{"compound": "isolated Mg⁰–Hg⁰ atom pair", "system": "lowest-energy electronic solution found, classical scattering integral over the repulsive part of the pair potential, Hg impact on Mg at rest, energy as E_lab", "method": "scalar-relativistic r²SCAN", "remark": "not checked against measurements", "nuclear stopping power per unit atomic number density at 925 eV [eV Å²]": 722, "nuclear stopping power per unit atomic number density at 2776 eV [eV Å²]": 1310, "nuclear stopping power per unit atomic number density at 9253 eV [eV Å²]": 2220, "nuclear stopping power per unit atomic number density at 27759 eV [eV Å²]": 3340}
{"compound": "electron-impact dissociative attachment of SiFClI₂ gas forming SiClI₂ and F⁻", "method": "PBE0-D3(BJ)//ωB97X-D3(BJ)", "remark": "not checked against measurements", "thermochemical threshold Eth(0 K) [eV]": 2.80}
{"compound": "gas-phase reaction Rh(MeCp)(C2H4)2 + H2 → RhH(C2H4)2 + MeCpH", "method": "transition-state theory on CCSD(T)//PBE0-D3(BJ)", "remark": "not checked against measurements; the saddle lies below the separated products; oxidative addition wasn't searched", "common logarithm of the pseudo-unimolecular rate constant in s⁻¹ at 200 °C with the co-reactant at 100 Pa": -15.7, "common logarithm of the pseudo-unimolecular rate constant in s⁻¹ at 300 °C with the co-reactant at 100 Pa": -12.2, "common logarithm of the pseudo-unimolecular rate constant in s⁻¹ at 400 °C with the co-reactant at 100 Pa": -9.8}
{"compound": "amorphous InGaZnO₄", "system": "Zn atom (bonded to 3 O; to 4 O without the defect; 2.61 Å from the defect) at an O vacancy holding one H (charge +1; as H on metal; the missing O was bonded to 2 In and 1 Zn; nearest metals In at 2.0 Å, In at 2.2 Å, Zn at 2.6 Å, Ga at 3.4 Å and Ga at 3.6 Å)", "method": "LAK on r²SCAN geometries", "remark": "such values missed their lab check; a learned potential made the glass; includes a lasting rearrangement of the glass", "⁶⁷Zn quadrupole coupling constant (C_Q) [MHz]": 53.7}
{"compound": "Ni_int inside the layer in free-standing GaSe monolayer", "method": "r²SCAN+rVV10 + spin-orbit coupling", "remark": "such values missed their lab check", "ε(1+/0) − Ev [eV]": 0.54, "Ec − ε(1+/0) [eV]": 2.03, "ε(+1/0) − E_vac [eV]": -5.52, "ε(0/1-) − Ev [eV]": 2.61, "Ec − ε(0/1-) [eV]": -0.04, "ε(0/-1) − E_vac [eV]": -3.45}
{"compound": "rhodium metal", "space_group": "Fm3̄m", "system": "W substituting for Rh at the unstable stacking fault for 1/6[112̄] slip on (111)", "method": "DFT-r2SCAN", "Bader charge of W at the site nearest the fault plane [e]": 1.17, "distance between tungsten and its closest atom, for W on the site nearest the fault plane [Å]": 2.617, "Q_Bader(W), far from the fault [e]": 1.18, "nearest-neighbor distance of W far from the fault [Å]": 2.666, "relaxation volume Ω_rel in the bulk-like region distant from the fault [Å3]": 1.8}
{"compound": "a-Al₂O₃ (7.2 OH/nm²)", "system": "reaction O-H* + Hf(OiPr)4 → O-Hf(OiPr)3* + iPrOH (Hf(OiPr)4 = tetraisopropoxohafnium), 2.22 nm² supercell, gas pressure 10 Pa", "method": "transition-state theory on ωB97M-V//r²SCAN+rVV10", "remark": "r2SCAN+rVV10 missed its lab check on sticking probabilities; a higher saddle may lie on the way; an upper limit; includes a surface proton's move; no saddle was found; one patch of a glass that a learned potential made; the slab has a lower form", "log10 of net reaction events per site per second at 150 °C, disregarding competing reactions": 4.1, "log10 of net reaction events per site per second at 250 °C, disregarding competing reactions": 4.1, "log10 of net reaction events per site per second at 350 °C, disregarding competing reactions": 4.0, "log10 of net reaction events per site per second at 450 °C, disregarding competing reactions": 4.0}
{"compound": "molybdenum disilicide", "space_group": "I4/mmm", "system": "O substituting for Si in an off-center position", "method": "DFT-r2SCAN", "remark": "not checked against measurements", "relative formation energy of O (most stable site = 0) under extreme Mo-rich conditions, at which a native defect forms at no energy cost [eV]": 0.00, "relative formation energy of O (most stable site = 0) under extreme Si-rich conditions, at which a native defect forms at no energy cost [eV]": 5.03, "formation energy above that of the most favorable O site, for chemical potentials at the middle of their allowed range [eV]": 0.60}